Relaxed structures from a DFT study of interstitial Mn at the perfect 60° dislocation in Si (Fd-3m)

They can include metastable forms and reference structures, such as a clean host or a free molecule. Learned potentials proposed many of the starting structures, and made any amorphous part.

The defect in the dipole's cell (MnSi576, charge +1, net moment 4 μB), relaxed in r2SCAN:
577
Lattice="18.2425 -18.9558 -1.0481 21.6862 18.9558 0.6063 0 0 15.3992" pbc="T T T"
Si 23.815 -0.38 -0.192
Si 25.95 0.528 -0.221
Si 17.62 -2.76 -0.063
Si 19.821 -16.201 0.008
Si 22.107 -15.403 0.021
Si 20.042 -6.726 0.05
Si 22.26 -5.943 0.049
Si 15.472 -3.599 0.006
Si 22.036 -3.585 -0.039
Si 24.23 -2.756 -0.041
Mn 26.606 -1.966 0.027
Si 15.482 -15.432 0.065
Si 15.635 -13.081 0.133
Si 22.272 -13.034 0.07
Si 17.841 -12.251 0.087
Si 24.547 -12.273 0.112
Si 17.887 -9.892 0.106
Si 24.594 -9.878 0.108
Si 20.099 -9.089 0.081
Si 13.497 -6.834 0.144
Si 26.849 -6.657 0.122
Si 15.639 -5.951 0.086
Si 11.297 -3.179 0.141
Si 13.539 -9.152 0.173
Si 26.851 -9.083 0.167
Si 29.104 -5.787 0.198
Si 29.165 -3.356 0.16
Si 11.339 -9.882 0.341
Si 10.89 -0.932 0.33
Si 31.573 -2.633 0.36
Si 32.234 -0.32 0.446
Si 9.127 -6.142 0.481
Si 38.795 -0.425 0.511
Si 34.509 0.4 0.516
Si 6.912 -6.782 0.603
Si 9.143 -3.857 0.587
Si 34.948 2.735 0.728
Si 4.991 -2.746 0.755
Si 30.795 3.842 0.895
Si 33.024 6.768 0.878
Si 5.434 -0.411 0.968
Si 7.708 0.309 1.037
Si 1.146 0.412 0.972
Si 30.808 6.129 1
Si 29.048 0.917 1.146
Si 8.399 2.618 1.133
Si 28.597 9.868 1.14
Si 28.639 3.165 1.34
Si 10.84 3.288 1.341
Si 10.84 5.741 1.296
Si 26.437 6.82 1.336
Si 13.09 9.055 1.317
Si 26.397 9.139 1.307
Si 24.302 13.069 1.348
Si 17.674 5.912 1.432
Si 24.291 5.949 1.393
Si 13.093 6.63 1.361
Si 19.885 6.711 1.43
Si 19.836 9.074 1.4
Si 15.345 9.858 1.375
Si 22.046 9.88 1.375
Si 22.096 12.239 1.394
Si 15.396 12.252 1.373
Si 17.668 13.019 1.413
Si 24.458 15.42 1.417
Si 15.618 2.725 1.494
Si 22.301 2.754 1.537
Si 17.825 3.547 1.514
Si 24.447 3.595 1.483
Si 17.838 15.386 1.464
Si 20.122 16.188 1.475
Si 13.971 -0.458 1.673
Si 20.531 -0.409 1.722
Si 16.109 0.388 1.662
Si 22.708 0.411 1.735
Si 27.182 -0.264 1.788
Si 18.757 -15.399 1.945
Si 18.743 -3.571 1.879
Si 14.372 -2.808 1.925
Si 20.925 -2.755 1.88
Si 16.52 -16.237 1.969
Si 18.928 -13.038 2.001
Si 21.168 -12.238 1.996
Si 21.219 -9.87 2.006
Si 16.794 -9.099 2.036
Si 23.459 -9.083 2.023
Si 16.734 -6.746 2.011
Si 23.423 -6.701 1.989
Si 18.919 -5.93 1.968
Si 25.665 -5.892 2.021
Si 12.361 -3.909 2.046
Si 25.543 -3.505 1.952
Si 14.575 -12.263 2.067
Si 14.609 -9.926 2.095
Si 27.976 -9.926 2.113
Si 30.239 -6.636 2.145
Si 12.434 -6.191 2.122
Si 27.873 -2.659 2.057
Si 32.526 -5.887 2.248
Si 10.236 -9.163 2.305
Si 32.658 -3.502 2.29
Si 31.172 0.71 2.268
Si 10.229 -6.863 2.366
Si 35 -2.763 2.351
Si 35.503 -0.431 2.437
Si 8.124 -2.951 2.546
Si 37.772 0.381 2.455
Si 5.865 -5.962 2.551
Si 5.938 -3.636 2.648
Si 33.955 3.614 2.67
Si 10.844 -0.899 2.775
Si 31.75 2.937 2.763
Si 34.054 5.944 2.774
Si 2.189 -0.398 2.898
Si 4.477 0.405 2.936
Si 8.566 -0.67 2.958
Si 4.951 2.742 2.994
Si 29.716 6.829 2.975
Si 29.697 9.132 3.036
Si 7.298 3.463 3.06
Si 7.419 5.854 3.093
Si 27.549 6.052 3.241
Si 9.707 6.594 3.198
Si 11.966 9.89 3.227
Si 25.308 9.938 3.225
Si 12.147 2.623 3.322
Si 14.285 5.875 3.307
Si 16.519 6.69 3.345
Si 23.186 6.734 3.319
Si 16.483 9.07 3.309
Si 23.135 9.087 3.294
Si 18.721 9.859 3.325
Si 18.775 12.227 3.336
Si 25.344 12.263 3.258
Si 21.015 13.03 3.33
Si 25.557 2.806 3.417
Si 14.393 3.492 3.384
Si 21.169 3.56 3.446
Si 27.646 3.726 3.372
Si 21.004 5.919 3.36
Si 21.192 15.39 3.389
Si 23.435 16.22 3.371
Si 12.687 0.305 3.502
Si 18.987 2.749 3.46
Si 17.218 -0.424 3.628
Si 19.38 0.403 3.622
Si 23.909 -0.386 3.682
Si 26.068 0.495 3.706
Si 22.107 -3.559 3.813
Si 17.628 -2.767 3.796
Si 24.319 -2.728 3.837
Si 19.821 -16.197 3.859
Si 15.466 -15.431 3.901
Si 22.103 -15.395 3.87
Si 22.27 -13.029 3.92
Si 17.84 -12.252 3.935
Si 20.1 -9.086 3.929
Si 20.048 -6.721 3.896
Si 15.638 -5.958 3.941
Si 22.262 -5.925 3.898
Si 15.483 -3.603 3.851
Si 11.219 -2.999 3.855
Si 15.629 -13.077 3.972
Si 24.544 -12.269 3.959
Si 17.887 -9.891 3.954
Si 24.593 -9.876 3.958
Si 26.849 -9.081 4.017
Si 13.51 -6.874 4.049
Si 26.842 -6.655 3.976
Si 29.098 -5.783 4.041
Si 29.123 -3.335 4.043
Si 13.542 -9.184 4.053
Si 11.336 -9.905 4.197
Si 31.534 -2.639 4.198
Si 32.064 -0.299 4.211
Si 9.136 -6.097 4.318
Si 34.409 0.411 4.326
Si 6.923 -6.756 4.444
Si 9.135 -3.798 4.411
Si 38.806 -0.431 4.366
Si 5.016 -2.748 4.621
Si 34.924 2.736 4.562
Si 33.014 6.743 4.736
Si 1.134 0.418 4.817
Si 30.801 3.785 4.771
Si 5.535 -0.423 4.858
Si 30.8 6.084 4.862
Si 7.879 0.288 4.975
Si 8.431 2.624 4.993
Si 28.6 9.892 4.984
Si 26.424 6.861 5.13
Si 26.394 9.171 5.126
Si 10.854 3.296 5.2
Si 10.846 5.745 5.151
Si 24.294 5.949 5.237
Si 13.097 6.631 5.213
Si 13.092 9.054 5.171
Si 15.346 9.856 5.227
Si 22.047 9.881 5.226
Si 15.397 12.248 5.227
Si 22.098 12.241 5.247
Si 24.309 13.065 5.209
Si 15.608 2.724 5.341
Si 28.716 2.986 5.326
Si 24.443 3.594 5.327
Si 17.671 5.908 5.283
Si 19.884 6.708 5.282
Si 19.836 9.073 5.251
Si 17.67 13.014 5.264
Si 17.842 15.379 5.316
Si 24.474 15.419 5.281
Si 20.122 16.184 5.325
Si 22.297 2.758 5.382
Si 17.822 3.541 5.364
Si 13.84 -0.504 5.495
Si 16.006 0.376 5.496
Si 20.544 -0.414 5.556
Si 22.704 0.415 5.552
Si 18.758 -3.573 5.73
Si 20.94 -2.76 5.716
Si 27.249 -0.317 5.685
Si 16.505 -16.233 5.811
Si 18.749 -15.403 5.794
Si 21.164 -12.242 5.847
Si 23.414 -6.708 5.837
Si 18.928 -5.931 5.817
Si 12.289 -3.74 5.809
Si 25.539 -3.512 5.794
Si 14.375 -2.812 5.763
Si 18.923 -13.042 5.851
Si 14.593 -12.276 5.922
Si 21.215 -9.874 5.856
Si 16.8 -9.097 5.886
Si 23.454 -9.088 5.873
Si 16.744 -6.742 5.861
Si 12.386 -6.064 5.938
Si 25.649 -5.894 5.876
Si 27.783 -2.637 5.876
Si 14.628 -9.95 5.954
Si 27.975 -9.919 5.963
Si 30.236 -6.621 5.997
Si 10.239 -9.145 6.145
Si 32.523 -5.875 6.093
Si 32.65 -3.484 6.135
Si 10.22 -6.842 6.205
Si 34.994 -2.756 6.192
Si 35.464 -0.419 6.248
Si 31.371 0.656 6.226
Si 37.752 0.386 6.285
Si 5.882 -5.958 6.407
Si 8.186 -2.951 6.42
Si 29.093 0.887 6.406
Si 5.982 -3.628 6.512
Si 34 3.624 6.535
Si 31.813 2.939 6.635
Si 34.072 5.95 6.63
Si 2.169 -0.393 6.728
Si 4.438 0.417 6.746
Si 4.95 2.748 6.835
Si 29.707 6.85 6.814
Si 8.768 -0.727 6.915
Si 7.298 3.479 6.9
Si 7.417 5.865 6.938
Si 29.7 9.15 6.876
Si 9.707 6.603 7.047
Si 27.571 3.897 7.132
Si 27.501 6.179 7.057
Si 23.141 9.089 7.143
Si 11.965 9.9 7.075
Si 25.326 9.913 7.085
Si 25.363 12.25 7.114
Si 12.149 2.592 7.18
Si 14.39 3.481 7.237
Si 14.282 5.866 7.159
Si 21.012 5.919 7.211
Si 16.515 6.685 7.195
Si 23.195 6.737 7.165
Si 16.481 9.065 7.16
Si 18.718 9.856 7.175
Si 18.773 12.223 7.187
Si 21.01 13.027 7.18
Si 21.185 15.386 7.238
Si 23.421 16.225 7.214
Si 18.991 2.749 7.308
Si 25.557 2.802 7.251
Si 21.173 3.559 7.295
Si 17.214 -0.42 7.443
Si 12.751 0.278 7.425
Si 19.389 0.401 7.45
Si 23.819 -0.4 7.513
Si 25.955 0.452 7.506
Si 17.622 -2.762 7.634
Si 19.821 -16.201 7.708
Si 22.107 -15.403 7.721
Si 20.046 -6.724 7.749
Si 22.257 -5.927 7.748
Si 15.474 -3.599 7.704
Si 22.1 -3.562 7.662
Si 24.307 -2.738 7.679
Si 15.482 -15.432 7.765
Si 15.635 -13.082 7.833
Si 22.272 -13.034 7.77
Si 17.841 -12.251 7.787
Si 24.546 -12.272 7.811
Si 17.888 -9.892 7.805
Si 24.593 -9.877 7.808
Si 20.099 -9.087 7.78
Si 13.498 -6.834 7.843
Si 26.843 -6.65 7.823
Si 15.639 -5.951 7.785
Si 11.297 -3.18 7.841
Si 13.539 -9.151 7.873
Si 26.849 -9.077 7.868
Si 29.096 -5.761 7.892
Si 29.099 -3.306 7.851
Si 11.34 -9.881 8.041
Si 10.891 -0.932 8.029
Si 31.542 -2.632 8.054
Si 32.231 -0.323 8.146
Si 9.128 -6.142 8.181
Si 38.795 -0.425 8.211
Si 34.506 0.398 8.216
Si 6.913 -6.782 8.303
Si 9.143 -3.857 8.286
Si 34.948 2.733 8.427
Si 4.991 -2.746 8.454
Si 30.793 3.845 8.594
Si 33.024 6.77 8.578
Si 5.434 -0.411 8.667
Si 7.709 0.309 8.737
Si 1.145 0.412 8.672
Si 30.809 6.13 8.699
Si 8.399 2.619 8.832
Si 28.597 9.868 8.839
Si 29.044 0.919 8.851
Si 28.637 3.167 9.035
Si 10.84 3.288 9.041
Si 10.84 5.741 8.996
Si 26.435 6.822 9.034
Si 13.089 9.056 9.017
Si 26.397 9.14 9.006
Si 24.303 13.069 9.047
Si 17.675 5.912 9.131
Si 24.292 5.946 9.089
Si 13.093 6.63 9.06
Si 19.885 6.711 9.128
Si 19.836 9.074 9.099
Si 15.345 9.858 9.075
Si 22.046 9.881 9.073
Si 22.097 12.239 9.094
Si 15.395 12.253 9.074
Si 17.668 13.019 9.113
Si 24.459 15.42 9.117
Si 15.619 2.724 9.194
Si 22.302 2.755 9.235
Si 17.825 3.548 9.211
Si 24.449 3.595 9.164
Si 17.837 15.387 9.164
Si 20.121 16.188 9.175
Si 13.972 -0.459 9.373
Si 20.53 -0.412 9.421
Si 16.11 0.387 9.36
Si 22.702 0.413 9.421
Si 27.18 -0.285 9.455
Si 18.756 -15.399 9.645
Si 18.748 -3.57 9.575
Si 25.539 -3.5 9.636
Si 14.373 -2.809 9.623
Si 20.929 -2.759 9.56
Si 16.52 -16.237 9.668
Si 18.927 -13.039 9.701
Si 21.166 -12.239 9.696
Si 21.217 -9.872 9.705
Si 16.794 -9.099 9.735
Si 23.455 -9.083 9.722
Si 16.735 -6.746 9.71
Si 23.417 -6.703 9.683
Si 18.919 -5.93 9.665
Si 25.651 -5.884 9.722
Si 12.362 -3.909 9.745
Si 27.775 -2.6 9.7
Si 14.575 -12.263 9.766
Si 14.61 -9.926 9.794
Si 27.974 -9.924 9.811
Si 30.234 -6.625 9.837
Si 12.434 -6.191 9.821
Si 32.523 -5.884 9.946
Si 10.236 -9.163 10.004
Si 32.647 -3.498 9.982
Si 34.993 -2.762 10.048
Si 31.168 0.713 9.965
Si 10.229 -6.863 10.066
Si 35.502 -0.431 10.136
Si 8.125 -2.951 10.246
Si 37.771 0.381 10.154
Si 5.865 -5.962 10.251
Si 5.938 -3.636 10.347
Si 33.956 3.614 10.369
Si 10.844 -0.899 10.474
Si 31.752 2.937 10.458
Si 34.055 5.944 10.473
Si 2.189 -0.398 10.597
Si 4.478 0.405 10.636
Si 8.567 -0.67 10.658
Si 4.952 2.742 10.693
Si 29.716 6.83 10.674
Si 29.697 9.132 10.735
Si 7.298 3.464 10.759
Si 7.418 5.855 10.792
Si 27.549 6.054 10.939
Si 9.707 6.596 10.897
Si 11.963 9.897 10.923
Si 25.308 9.939 10.924
Si 12.147 2.623 11.021
Si 14.285 5.874 11.005
Si 16.519 6.69 11.043
Si 23.185 6.737 11.011
Si 16.483 9.07 11.009
Si 23.135 9.089 10.991
Si 18.721 9.859 11.024
Si 18.776 12.227 11.035
Si 25.345 12.264 10.958
Si 21.015 13.03 11.03
Si 25.548 2.814 11.104
Si 14.393 3.492 11.082
Si 21.168 3.563 11.139
Si 27.64 3.729 11.064
Si 21.003 5.921 11.059
Si 21.192 15.39 11.089
Si 23.435 16.22 11.071
Si 12.687 0.304 11.201
Si 18.987 2.751 11.158
Si 17.216 -0.424 11.328
Si 19.378 0.405 11.317
Si 23.905 -0.381 11.368
Si 26.061 0.505 11.365
Si 15.482 -3.604 11.55
Si 22.094 -3.558 11.505
Si 17.628 -2.767 11.49
Si 24.299 -2.726 11.514
Si 19.821 -16.197 11.559
Si 15.466 -15.432 11.601
Si 22.103 -15.395 11.57
Si 22.27 -13.03 11.619
Si 17.839 -12.253 11.634
Si 20.099 -9.087 11.628
Si 20.047 -6.722 11.594
Si 15.638 -5.958 11.64
Si 22.26 -5.925 11.594
Si 29.115 -3.326 11.649
Si 11.22 -2.999 11.555
Si 15.629 -13.078 11.671
Si 24.544 -12.269 11.658
Si 17.887 -9.892 11.653
Si 24.592 -9.876 11.655
Si 26.848 -9.079 11.716
Si 13.51 -6.874 11.748
Si 26.84 -6.653 11.667
Si 29.094 -5.777 11.738
Si 13.542 -9.184 11.752
Si 11.336 -9.906 11.896
Si 31.528 -2.638 11.894
Si 32.062 -0.299 11.904
Si 9.137 -6.097 12.018
Si 34.407 0.41 12.025
Si 6.923 -6.755 12.144
Si 9.135 -3.798 12.111
Si 38.806 -0.431 12.065
Si 5.016 -2.748 12.321
Si 34.923 2.735 12.26
Si 33.014 6.741 12.435
Si 1.134 0.418 12.516
Si 30.801 3.782 12.467
Si 5.535 -0.423 12.558
Si 30.799 6.082 12.56
Si 7.879 0.288 12.675
Si 8.431 2.625 12.693
Si 28.6 9.893 12.683
Si 10.847 5.746 12.85
Si 26.424 6.863 12.828
Si 26.394 9.173 12.826
Si 10.855 3.296 12.899
Si 24.291 5.961 12.933
Si 13.097 6.632 12.91
Si 13.091 9.056 12.866
Si 15.346 9.857 12.925
Si 22.047 9.881 12.925
Si 15.396 12.249 12.925
Si 22.098 12.241 12.946
Si 24.309 13.065 12.909
Si 15.608 2.724 13.041
Si 28.713 2.982 13.014
Si 24.433 3.609 13.009
Si 17.671 5.909 12.983
Si 19.883 6.708 12.981
Si 19.836 9.073 12.951
Si 17.669 13.014 12.963
Si 17.84 15.379 13.012
Si 24.474 15.419 12.981
Si 20.121 16.184 13.023
Si 22.291 2.764 13.08
Si 17.822 3.542 13.062
Si 13.839 -0.504 13.196
Si 16.005 0.377 13.195
Si 22.701 0.421 13.236
Si 20.54 -0.407 13.254
Si 27.239 -0.296 13.334
Si 18.746 -3.575 13.43
Si 20.925 -2.755 13.4
Si 16.505 -16.233 13.511
Si 18.749 -15.403 13.493
Si 21.164 -12.243 13.547
Si 23.414 -6.709 13.532
Si 18.927 -5.932 13.515
Si 12.289 -3.739 13.508
Si 25.506 -3.524 13.452
Si 14.375 -2.812 13.462
Si 27.823 -2.664 13.51
Si 18.923 -13.042 13.551
Si 14.592 -12.277 13.622
Si 21.214 -9.874 13.555
Si 16.799 -9.098 13.586
Si 23.454 -9.09 13.572
Si 16.743 -6.743 13.561
Si 12.386 -6.064 13.637
Si 25.653 -5.902 13.577
Si 14.627 -9.952 13.654
Si 27.977 -9.92 13.659
Si 30.237 -6.624 13.689
Si 10.24 -9.145 13.844
Si 32.524 -5.876 13.792
Si 32.654 -3.485 13.827
Si 10.22 -6.842 13.905
Si 34.997 -2.757 13.89
Si 35.464 -0.419 13.947
Si 31.37 0.652 13.922
Si 37.752 0.385 13.985
Si 5.882 -5.958 14.106
Si 8.186 -2.951 14.119
Si 29.088 0.882 14.099
Si 5.982 -3.628 14.212
Si 33.998 3.621 14.234
Si 31.809 2.936 14.333
Si 34.071 5.948 14.329
Si 2.169 -0.394 14.428
Si 4.438 0.417 14.446
Si 4.95 2.748 14.535
Si 29.71 6.852 14.513
Si 8.768 -0.727 14.615
Si 7.298 3.479 14.6
Si 7.418 5.865 14.637
Si 29.701 9.152 14.575
Si 9.707 6.602 14.746
Si 27.591 3.903 14.83
Si 27.503 6.186 14.756
Si 23.14 9.09 14.844
Si 11.967 9.898 14.772
Si 25.326 9.913 14.785
Si 25.362 12.25 14.814
Si 12.149 2.592 14.88
Si 25.552 2.866 14.944
Si 14.39 3.482 14.936
Si 14.281 5.867 14.858
Si 21.011 5.92 14.911
Si 16.515 6.686 14.895
Si 23.194 6.737 14.866
Si 16.481 9.065 14.859
Si 18.718 9.856 14.875
Si 18.772 12.224 14.886
Si 21.01 13.027 14.88
Si 21.184 15.386 14.937
Si 23.42 16.225 14.913
Si 18.989 2.75 15.009
Si 21.172 3.56 14.996
Si 17.213 -0.419 15.144
Si 12.75 0.278 15.124
Si 19.387 0.403 15.15
